| formula | space group | theory | remark | enthalpy of formation [eV per atom] | expt. |
|---|---|---|---|---|---|
| OsSbS | P21/c | PET-OMAD-S (machine-learned potential) | - | -0.32 | - |
| Ti2MoAl | Fm-3m | PBE | doubtful: it includes the strain energy of another functional's geometry | -0.31 | - |
| LiCu2Cd | P63/mmc | PBE | doubtful: it includes the strain energy of another functional's geometry | -0.01 | - |
| TaMoN2 | P3m1 | PET-OMAD-S (machine-learned potential) | - | -0.92 | - |
| InAl3P2Sb2 | Pmm2 | PBE | - | -0.26 | - |
| Ta2Nb3N5 | C2 | PBE | - | -1.17 | - |
| rocksalt ScN | Fm-3m | PW91 | doubtful: it includes the strain energy of another functional's geometry | -2.23 | formation enthalpy = -313.8 kJ/mol (cubic, 298 K) |
| Ti4CN | I-4m2 | PET-MAD-S 1.6 (machine-learned potential) | - | -1.13 | - |
| Ge8SnSi | Cm | PET-MAD-S 1.6 (machine-learned potential) | - | 0.02 | - |
| YInGeSiO7 | P1 | SevenNet-0 (machine-learned potential) | - | -2.46 | - |
| Cs2Ca2Br5Cl | I4/mmm | PBE | - | -2.11 | - |
| WC-type VN | - | PBE | - | -1.12 | VN (Fm-3m): formation enthalpy = -52 kcal/mol (298 K) |
| Hf3Fe3Pb2Ge | P-6 | PBE | doubtful: it includes the strain energy of another functional's geometry | -0.06 | - |
| MnRh2Pd2In | Pm | AM05 | doubtful: it includes the strain energy of another functional's geometry | -0.21 | - |
| BiSb3STe5 | Cm | PET-OMat-S (machine-learned potential) | doubtful: it includes the strain energy of another functional's geometry | -0.08 | - |
| Al5GaSb2As4 | P3m1 | PET-OMAD-S (machine-learned potential) | - | -0.28 | - |